Computed values

Within DFT-PBE, a sheet of Al2SeS is found to have an in-plane ⟨Y2D⟩ of 76.36 N/m.
A sheet of Tl2O was studied in DFT-r2SCAN, where its in-plane ⟨Y2D⟩ equals 30.20 N/m.
Within DFT (LDA), a sheet of PtSSe is found to have an in-plane ⟨Y2D⟩ of 74.41 N/m.
A two-dimensional structure of GeSe was studied in DFT-PBEsol, where its in-plane ⟨Y2D⟩ equals 47.20 N/m.